Computed values

PBEsol ΔSCF on r²SCAN+rVV10 geometries run on low-cristobalite SiO₂ (101) facet terminated by single silanols at 4.9/nm², O atom (in C3H11HfO3Si; bonded to H and Hf; accepting an H bond from O; one of 2 alike) of the adsorbed product of the step Hf-O-H* + SiMe3(NMe2) → Hf-O-SiMe3* + HNMe2 (earlier: HfCl4 binds at O-H and loses Cl as HCl, then H2O replaces the grafted group's Cl with OH, releasing HCl (three times)), coverage 0.61 per nm² (remark: its lab check passed, but had no case like this; the product may have lower forms) finished: O 1s XPS peak position on a binding-energy scale zeroed at the adsorbate-free surface's vacuum level and calibrated with one measured line = 537.66 eV, O 1s chemical shift referenced to the substrate's own O 1s line = -0.29 eV